Simulation summary

MoCo7 [P-6m2] | EAM (force field) | elastic constant C11 168.4 GPa | elastic constant C12 219.7 GPa | elastic constant C13 106.8 GPa | elastic constant C33 324.8 GPa | elastic constant C44 49.76 GPa
CsTlTcFCl5 [P4_2mc, No. 105] | DFT-r2SCAN | density of states within about 0.4 eV of the Fermi level 0.877 states/eV per atom | energy relative to the Imm2 order -3.276 meV/atom